Computed values

Cs2ZnCl3F2 [Amm2]; PET-OMAD-S (machine-learned potential); volume: 26 Å³ per atom
TaGe2 [Pnma, orthorhombic], +1% uniaxial strain along [100]; HSE06; density of states within about 0.4 eV of the Fermi level: 0.362 states/eV per atom
NiFeCaSi2 [I-4m2, tetragonal], -3% biaxial strain in the (001) plane; HSE06; density of states within about 0.2 eV of the Fermi level: 0.241 states/eV per atom; energy relative to the unstrained cell: 24.17 meV/atom; mean in-plane stress, positive in tension: -8.851 GPa
Ba2SrTlO [P4/mmm]; LDA; density of states within about 0.2 eV of the Fermi level: 0.640 states/eV per atom; shear modulus (Hill average): 24.71 GPa; Young's modulus (Hill average): 62.51 GPa; elastic constant C11: 75.26 GPa; elastic constant C12: 17.72 GPa; elastic constant C13: 34.03 GPa
RuCoCu2Al2 [Fmm2]; r2SCAN; volume: 13 Å³ per atom
LiCu3 [Pm-3m]; r2SCAN; shear modulus (Hill average): 42.21 GPa; Young's modulus (Hill average): 112.0 GPa; elastic constant C11: 135.1 GPa; elastic constant C12: 94.64 GPa; elastic constant C44: 68.69 GPa; Poisson's ratio (Hill average): 0.327
W2TaSiGe [Pmc21, orthorhombic]; PBEsol; formation energy: 0.0 eV per atom
Sn2Ca3BaSb4 [C2, monoclinic]; PBEsol; volume: 30 Å³ per atom
MnCaF6 [C2/m, monoclinic]; r²SCAN+SOC; largest spin moment on one atom: 2.763 μB; largest orbital moment on one atom, in size: 0.018 μB; energy relative to the R-3 structure: 5.51 meV/atom
NbRuGe [P-6m2]; WC; formation energy: -0.4 eV per atom
Bi2TiSb [Cmc21, orthorhombic]; HSE06; density of states within about 0.2 eV of the Fermi level: 0.451 states/eV per atom; shear modulus (Hill average): 40.18 GPa; Young's modulus (Hill average): 101.2 GPa; Poisson's ratio (Hill average): 0.259; longitudinal speed of sound in a polycrystal: 3.547 km/s; transverse speed of sound in a polycrystal: 2.023 km/s
Al2Cr5CN2 [R-3m, rhombohedral], spins ferromagnetic; PBEsol; lattice constant a: 2.798 Å; lattice constant c: 45.59 Å; density: 5.704 g/cm³; mean distance to the nearest neighbour: 2.093 Å